DFT results

crystal; space group; case; method; relaxation volume change ΔV_rel on pairing [Å3]; maximum host-atom displacement [Å]; q_Bader(Ti) [e]; d_min(Ti-Cu) [Å]; Ti off-site displacement [Å]; q_Bader(P) [e]
copper (Cu); Fm-3m, No. 225; Ti-P complex formed by replacing two Cu atoms with one Ti and one P, 108-site supercell, 2.52 Å apart, on lattice sites 2.53 Å apart, sharing 4 host neighbours; r²SCAN; 0.2; 0.09; 1.39; 2.57; 0.08; -0.69